DFT-HSE06 run on h-boron nitride, (O_N + Si_B) complex, at the measured lattice, charge -1, spin 1/2, about C1 symmetry, nucleus: B with 3 N at 1.52 to 1.53 Å, 2.16 Å from the atom with the most spin (remark: this charge is never the stable one; in a test radical the isotropic part was over 25% off the all-electron value) finished: principal ¹¹B hyperfine value (smallest in size) = 54.2 MHz, principal ¹¹B hyperfine value (middle in size) = 54.5 MHz, principal ¹¹B hyperfine value (largest in size) = 80.8 MHz, core-polarization part of the isotropic ¹¹B hyperfine coupling = -9.09 MHz